Simulation summary

| Crystal | Case | Method | Remark | Result |
|---|---|---|---|---|
| reaction Cu(hfac)(cod)* + H* → Cu(cod)* + Hhfac* on Al/Cu-terminated η2-CuAl(001) (axes b < c < a) | Hhfac: hexafluoroacetylacetone (enol), cod: 1,5-cyclooctadiene, hfac: hexafluoroacetylacetonate | r2SCAN+rVV10//rev-vdW-DF2 | this method puts whole depositions too far uphill; an adsorbed state has a lower form, perhaps behind a barrier | reaction energy with each species adsorbed separately -0.56 eV |
| Ge(110), with one H on each top Ge atom | etch step (*Ge)(*GeH)2Ge• + XeF2(g) → (*Ge)(*GeH)2GeF + XeF(g) (the dangling bond taking F from XeF2), 1.36 nm² cell | r2SCAN+rVV10 | not checked against measurements; other bonds change too | overall reaction energy (isolated reactants to isolated products) -2.34 eV; relative energy of the adsorbed product state (separated reactants = 0) -4.69 eV; desorption energy E_des of the volatile product 2.35 eV |
| reaction Ir(CH2CHCH2)* → Ir(CH2CHCH)* + H* on Si-terminated IrSi(011) (axes b < a < c) precovered with 2.5 Cl per nm² | lateral cell area: 1.57 nm² | r2SCAN+rVV10//rev-vdW-DF2 | this method puts whole depositions too far uphill | reaction energy with each species adsorbed separately 0.40 eV |
| reaction iPr-amd* → CH3CH(CH3)NC(CH2)NCH(CH3)CH3* + H* on Co/Si-terminated CoSi2(110) | iPr-amd: N,N'-diisopropylacetamidinate | RPBE//rev-vdW-DF2 | not checked against measurements | reaction energy with each species adsorbed separately 0.95 eV |
| H-covered InN(0001) | reaction Al(CH3)3(g) + H* → Al(CH3)2* + CH4(g) (exchange with a surface group; the molecule's C atom bonds to the surface group's H atom, and the rest of the molecule stays on the surface) at a surface In atom, H on three top atoms in four, 1.30 nm² cell | HSE06-D3(BJ)//r2SCAN+rVV10 | not checked against measurements; a carrier lies partly on the slab's underside; a structure isn't fully relaxed; its electronic state is in doubt; other bonds change too; the product isn't quite the equation's | reaction energy ΔE, separated reactants → separated products -1.49 eV; desorption energy E_des (gaseous product) 0.31 eV |
| amorphous-phase La2Si2O7 | reaction La-O + HCl → La-Cl + H-O of one molecule with one La-O bond, one typical reaction site, bond length 2.51 Å, first shell of the attacked La: 7 O, of the leaving O: 1 Si and 2 La at 97° and 136° to the bond | r2SCAN+rVV10 | this method missed its lab check on reaction energies; a learned potential made the glass; other bonds change too; the search is unsure in glasses with a metal; the molecule falls apart with no barrier; the attacked bond doesn't fully break; includes a lasting rearrangement of the glass | ΔEr with respect to the isolated gas molecule and the empty glass host (exothermic if < 0) 0.14 eV |
| otherwise clean InSb(110) | reaction C2H5* + H* → C2H6(g) (recombinative desorption) at two bonded surface atoms (In-C2H5 and Sb-H), 1.80 nm² cell | HSE06-D3(BJ)//r2SCAN+rVV10 | not checked against measurements | reaction energy with products at infinite separation -0.63 eV; reaction energy to the adsorbed products, before desorption -0.95 eV; desorption energy E_des (gaseous product) 0.33 eV |
| reaction Ti(N(CH3)2)4* → Ti(CH3NCH2)(N(CH3)2)3* + H* on Si/Ti-terminated Ti5Si3(0001) | - | optB88-vdW//rev-vdW-DF2 | this method puts whole depositions too far uphill; the program warned about an electronic state | reaction energy with each species adsorbed separately -1.01 eV |
| (0001) surface of GaN with an F : top-Ga ratio of 3 : 4 | ligand transfer F* + TiCl4 → Cl* + TiFCl3, which hands Cl to a top Ga atom (originally bonded to 3 N and 3 F), A = 1.40 nm² per surface cell | HSE06-D3(BJ)//r2SCAN+rVV10 | not checked against measurements; the polar slab has an unscreened field | ΔEr between separated reactants and separated products, surface in its lowest-lying structure found -0.79 eV |
| fluorine loss from adsorbed SiFI2 (SiFI2* → SiI2* + F*) on the Mo/Si-terminated (110) slab of tetragonal MoSi2 | - | optB88-vdW//rev-vdW-DF2 | not checked against measurements | reaction energy with each species adsorbed separately 0.69 eV |
| N2O(ads) → NO(ads) + N(ads) on MeCp-covered Ir(111) (1.9 MeCp/nm²) | lateral cell area: 1.61 nm² | rev-vdW-DF2 | not checked against measurements | reaction energy with each species adsorbed separately -1.07 eV |
| the reaction SiCl2N(C(CH3)(NCH(CH3)2))(CH(CH3)2)* → SiClN(C(CH3)(NCH(CH3)2))(CH(CH3)2)* + Cl* on Ni/Si-terminated NiSi(010) (axes b < a < c) | - | r2SCAN+rVV10//rev-vdW-DF2 | not checked against measurements | reaction energy with each species adsorbed separately -0.46 eV |
| clean w-ZnO(10-10) | etch step (*Br)2(*O)2(*OH)Zn → the surface without it + ZnBr2(g) (ZnBr2 leaving; once the site has reacted with 2 HBr), A = 1.34 nm² per surface cell | ωB97M-V//r2SCAN+rVV10 | not checked against measurements | ΔE_rxn (to separated products) 3.13 eV; desorption energy of the product molecule 2.97 eV |
| amorphous-phase As2Se3 | reaction As-Se + NH3 → As-NH2 + H-Se of one molecule with one As-Se bond, scission of a representative 2.41 Å bond, with 3 Se around the attacked arsenic and 2 As subtending 94° at the leaving selenium | r2SCAN on r2SCAN+rVV10 geometries | the same calculation in r2SCAN+rVV10 missed its lab check on reaction energies; a learned potential made the glass | ΔEr with respect to the isolated gas molecule and the empty glass host (exothermic if < 0) 1.47 eV |
| amorphous-phase Zn2SiO4 | reaction Zn-O + HCl → Zn-Cl + H-O of one molecule with one Zn-O bond, one typical reaction site, bond length 1.87 Å, first shell of the attacked Zn: 4 O, of the leaving O: 1 Si and 2 Zn at 111° and 127° to the bond | r2SCAN+rVV10 | this method missed its lab check on reaction energies; a learned potential made the glass; other bonds change too; the search is unsure in glasses with a metal; the molecule falls apart with no barrier; the attacked bond doesn't fully break; includes a lasting rearrangement of the glass | ΔEr with respect to the isolated gas molecule and the empty glass host (exothermic if < 0) -0.07 eV |
| surface step Cu(CF3C(O)CC(CF3)O)_ads → Cu_ads + CF3C(O)CC(CF3)O_ads on Al/Cu-terminated θ-CuAl2(101) | - | RPBE//rev-vdW-DF2 | this method puts whole depositions too far uphill | reaction energy with each species adsorbed separately 0.18 eV |
| amorphous-phase WO3 | reaction W-O + HF → W-F + H-O of one molecule with one W-O bond, at a typical 1.69 Å W–O bond, attacked W bonded to 6 O, leaving O bonded to 1 W | rev-vdW-DF2 on r2SCAN+rVV10 geometries | the same calculation in r2SCAN+rVV10 missed its lab check on reaction energies; a learned potential made the glass; its cells are open ones, with large voids; the search is unsure in glasses with a metal; the attacked bond doesn't fully break | ΔEr with respect to the isolated gas molecule and the empty glass host (exothermic if < 0) -0.07 eV |
| surface reaction CHNH_ads → CNH_ads + H_ads on single-crystal Pt(111) | - | rev-vdW-DF2 | not checked against measurements | reaction energy with each species adsorbed separately 0.05 eV |
| surface reaction cyclo[CH(SiI3)CHCHCHCH]* → (Cp)* + SiI3* on ZrSi2(021) (Si-terminated, lattice axes ordered c < a < b) | - | RPBE//rev-vdW-DF2 | not checked against measurements | reaction energy with each species adsorbed separately -0.38 eV |
| Cl-terminated Si(100)-(2×1) (one Cl per dimer atom) | etch step (*Si)2(*SiCl)SnCl → the surface without it + SnCl2(g) (SnCl2 leaving, with its neighbour's Cl; Sn in place of the reacting Si atom), 1.18 nm² slab model | HSE06-D3(BJ)//r2SCAN+rVV10 | r2SCAN+rVV10 missed its lab check on desorption; for the first to leave a perfect terrace; other bonds change too | reaction energy ΔE with the products at infinite separation 4.87 eV; desorption energy E_des of the volatile product 0.85 eV |
| H transfer to the surface (SiH3CH3* → SiH2CH3* + H*) on the Si-terminated NiSi2(111) slab with a preadsorbed Ni layer of 15.6 atoms nm⁻² | lateral cell area: 1.15 nm² | r2SCAN+rVV10//rev-vdW-DF2 | not checked against measurements | reaction energy with each species adsorbed separately -0.28 eV |
| elementary step Ru(CH3CH(CH2)CH3)Cl(CO)3* → RuCl(CO)3* + CH3CH(CH2)CH3* over Al–Ru-terminated RuAl(110) | - | RPBE//rev-vdW-DF2 | this method puts whole depositions too far uphill; a ligand is bound by another atom than usual | reaction energy with each species adsorbed separately -0.03 eV |
| I atom transfer from adsorbed SiI3OCH3 to the Si-terminated NbSi2(10-12) surface, leaving SiI2OCH3* | - | rev-vdW-DF2 | not checked against measurements | reaction energy with each species adsorbed separately -1.74 eV |
| amorphous LaAlO3 | reaction La-O + HCl → La-Cl + H-O of one molecule with one La-O bond, at one 2.43 Å bond picked as typical, with the attacked La bonded to 8 O, and the leaving O to 4 La at angles of 103°, 105° and 110° to the bond | rev-vdW-DF2 on r2SCAN+rVV10 geometries | the same calculation in r2SCAN+rVV10 missed its lab check on reaction energies; a learned potential made the glass; other bonds change too; the search is unsure in glasses with a metal; the molecule falls apart with no barrier; the attacked bond doesn't fully break; includes a lasting rearrangement of the glass | ΔEr with respect to the isolated gas molecule and the empty glass host (exothermic if < 0) -0.22 eV |
| amorphous ZnSnO3 | reaction Sn-O + H2O → Sn-OH + H-O of one molecule with one Sn-O bond, at one 2.29 Å bond picked for a low product, with the attacked Sn bonded to 6 O, and the leaving O to 2 Zn and 2 Sn at angles of 97°, 102° and 133° to the bond | r2SCAN on r2SCAN+rVV10 geometries | the same calculation in r2SCAN+rVV10 missed its lab check on reaction energies; a learned potential made the glass; other bonds change too; the search is unsure in glasses with a metal; the attacked bond doesn't fully break | ΔEr with respect to the isolated gas molecule and the empty glass host (exothermic if < 0) -0.10 eV |
| decomposition of SiH2I2* to SiH2I* + I* over silicon-terminated tetragonal WSi2(112) with preadsorbed bromine (6.4 atoms/nm²) | lateral cell area: 1.24 nm² | rev-vdW-DF2 | not checked against measurements; the surface itself rearranges; the layer rearranges into a higher form than its reference, and a lower one may exist; the layer has a lower arrangement that the search missed | reaction energy with each species adsorbed separately 0.36 eV |
| the reaction CH2NH2* → CHNH2* + H* on Al-terminated D023-ZrAl3(110) | - | optB88-vdW//rev-vdW-DF2 | not checked against measurements | reaction energy with each species adsorbed separately 0.89 eV |
| hydrogenated amorphous silicon carbonitride (SiCN:H) with 21% H (modelled as Si46N32C26H28) | reaction Si-N + HCl → Si-Cl + H-N of one molecule with one Si-N bond, mean over 3 typical bonds | r2SCAN on r2SCAN+rVV10 geometries | the same calculation in r2SCAN+rVV10 missed its lab check on reaction energies; the glass is a bond-switching model; this glass's gap and easiest reactions may be those of defects; many such bonds gave no path; at some sites the attacked bond doesn't fully break | ΔEr with respect to the isolated gas molecule and the empty glass host (exothermic if < 0) 1.20 eV |
| pristine monoclinic ZrO2(001) | etch step Br2(g) → Br (on 1 O) + Br (on 2 Zr), with the surface's O-Zr and Zr-O formed, and O-Zr and Zr-O parted (Br2 breaking its Br-Br bond), A = 1.07 nm² per surface cell | ωB97M-V//r2SCAN+rVV10 | not checked against measurements; the surface is metastable, as it has a lower form | ΔE from the separated reactants to the product -1.71 eV |
| a-SiC:H (42 at.% H, Si40C44H60) | reaction Si-Si + H2S → Si-SH + H-Si of one molecule with one Si-Si bond, at one 2.21 Å bond picked for a low transition state, with the attacked Si bonded to 1 H, 2 C and 1 Si, and the leaving Si to 3 C and 1 Si at angles of 88°, 100° and 115° to the bond | r2SCAN on r2SCAN+rVV10 geometries | the same calculation in r2SCAN+rVV10 missed its lab check on reaction energies; the glass is a bond-switching model; other bonds change too; the attacked bond doesn't fully break | ΔEr with respect to the isolated gas molecule and the empty glass host (exothermic if < 0) 1.30 eV |
| reaction of adsorbed N2H4 with adsorbed F to give adsorbed NH2NH and adsorbed HF on Mo(321) pre-covered with 10.8 F atoms per nm² | lateral cell area: 1.11 nm² | r2SCAN+rVV10//rev-vdW-DF2 | not checked against measurements; the layer rearranges into a higher form than its reference, and a lower one may exist | reaction energy with each species adsorbed separately 0.52 eV |
| H atom transfer from adsorbed CH2CHCCH to the Al-terminated NiAl(100) surface, leaving CHCHCCH* | - | optB88-vdW//rev-vdW-DF2 | not checked against measurements | reaction energy with each species adsorbed separately -0.01 eV |